Simulation summary

At the GGA-PBEsol level, Ti2TaSn (Ama2) (remark: without LO-TO splitting) shows a highest-frequency Γ mode without LO–TO splitting of 294 cm^-1.

At the PET-MAD-S 1.6 (machine-learned potential) level, tetragonal Ca2CdNSb (P4/mmm, #123) (cell parameters taken from Ca2ZnNSb) (remark: without LO-TO splitting) shows a highest-frequency Γ mode without LO–TO splitting of 887 cm^-1.

At the PET-OMAD-S (machine-learned potential) level, tetragonal HfZr4Cu (P4/mmm, #123) (remark: without LO-TO splitting) shows a highest-frequency Γ mode without LO–TO splitting of 172 cm^-1.

According to MACE-MPA-0 (machine-learned potential), monoclinic Ti4SiO (P2/m, #10) (remark: without LO-TO splitting) has a highest-frequency Γ mode without LO–TO splitting of 488 cm^-1.

According to GGA-PBEsol, monoclinic In2Ga2AsP2Sb (P2, #3) (+2% equibiaxial strain in (100), other strain components zero) (remark: without LO-TO splitting) has a highest-frequency Γ mode without LO–TO splitting of 292 cm^-1.

According to PET-OMAD-S (machine-learned potential), tetragonal ZrMo2N (P4/nmm, #129) (remark: without LO-TO splitting) has a highest-frequency Γ mode without LO–TO splitting of 551 cm^-1.

At the MACE-MPA-0 (machine-learned potential) level, tetragonal In4BiSb3 (I4mm, #107) (pressurized to 1 GPa) (remark: without LO-TO splitting) shows a highest-frequency Γ mode without LO–TO splitting of 141 cm^-1.

According to r²SCAN, tetragonal RbNa4CuO2Se (P4/mmm, #123) (cell parameters taken from KNa4CuO2Se) (remark: without LO-TO splitting) has a highest-frequency Γ mode without LO–TO splitting of 703 cm^-1.

At the GGA-PBEsol level, Cd2BeS2Te (P3m1) (remark: without LO-TO splitting) shows a highest-frequency Γ mode without LO–TO splitting of 486 cm^-1.

At the Stillinger-Weber (force field) level, rhombohedral Hg2Zn3S2Te3 (R3m, #160) (+1% equibiaxial strain in (10-10), other strain components zero) (remark: without LO-TO splitting) shows a highest-frequency Γ mode without LO–TO splitting of 395 cm^-1.

At the PET-OMat-S+D3(BJ) (machine-learned potential) level, monoclinic Cs3KAu2P2 (Pm, #6) (remark: without LO-TO splitting) shows a highest-frequency Γ mode without LO–TO splitting of 297 cm^-1.

According to DFT-LDA, cubic SrInF6 (Fm-3m, #225) (cell parameters taken from CaInF6) (remark: without LO-TO splitting) has a highest-frequency Γ mode without LO–TO splitting of 617 cm^-1.